Q: What does DD-r²SCAN give for Ga$_{i}$ in diamond cubic silicon (space group Fd-3m, #227) (in its lowest form at each charge)?
A: The relaxation volume for q = +1, E$_F$ at the VBM is 14.2 Å³, the charge-state +1 relaxation volume, Fermi level pinned to the conduction band edge is 11.5 Å³, the biaxial strain coefficient of the formation energy ((001) plane, tensile strain positive) in charge state +1, Fermi energy at the valence-band maximum is -111 meV/% and the dE^f/dε under [110] uniaxial tension, charge state +1, E$_F$ = E$_V$ is -52 meV/%.